## (210)-oriented orthorhombic Cu₂CdGeS₄ surface
r²SCAN results
remark: on (210), next to Cd and S
r2SCAN activation energy for H₂ dissociation from the gas phase: 0.965 eV
energy barrier for H₂ dissociation from the molecularly adsorbed state (r²SCAN): 1.05 eV
r²SCAN transition state energy for dissociative chemisorption of H₂: 0.97 eV
r²SCAN co-adsorption energy of adjacent H₂ fragments: 0.74 eV

## monoclinic Ca₂₃GaZr₄O₃₂ in Cm, no. 8
r2SCAN0 results
formation energy: -3.26 eV per atom

## La3Nb2N6 in I4/mmm
r²SCAN results
net spin moment: 0.00 μB/atom

## (100)-oriented rock-salt NbC surface in Fm-3m, no. 225
RPBE results
remark: on (100), next to C and Nb
dissociative adsorption barrier of gas-phase H₂ (RPBE): 0.86 eV
ETS for H₂ dissociation in RPBE: 0.86 eV
RPBE dissociative adsorption energy of H₂ (adjacent fragments): 0.76 eV

## tetragonal MgHfN₂ in I4₁/amd, no. 141, start: r²SCAN
G0W0 from r2SCAN results
minimum direct gap from r²SCAN-based G₀W₀: 1.94 eV
minimum direct gap minus fundamental gap from G0W0 on top of r2SCAN: 0.00 eV

## (0001)-oriented hexagonal Hf₃Co₂Zn₃ surface in P-62m, no. 189
r²SCAN results
γ_surf: 1.92 J m⁻²

## cubic ScTaRu₂ in Fm-3m, no. 225
r2SCAN+rVV10 results
bulk modulus: 225 GPa

## (111)-oriented tetragonal Ta₅Mo surface in P4/mmm, no. 123
DFT-LDA results
γ_surf: 3.01 J m⁻²

## hexagonal Sc₅Si₃ in P6₃/mcm, no. 193
r²SCAN results
elongation of the equilibrium morphology: 1
flatness of the equilibrium crystal habit: 1.24
dominant facet family's share of the equilibrium crystal shape (ECS) area: 27 %
weighted surface energy of the Wulff shape: 1.565 J m⁻²
formation energy of a 5 nm nanoparticle: -0.572 eV per atom
degree of sphericity of the equilibrium crystal habit: 0.97

## orthorhombic BiGaO₄ in Cmmm, no. 65
HSE06 with spin-orbit coupling results
calculated E_gap: 0.90 eV

## monoclinic Cs₂SiSe₄ in C2/m, no. 12, neutral Se vacancy
r²SCAN results
vacancy-induced Δμ_tot: 0.00 μB

## trigonal PrAlGe₂ in P-3m1, no. 164
r²SCAN results
remark: 4f moments left out
net spin moment: 0.00 μB/atom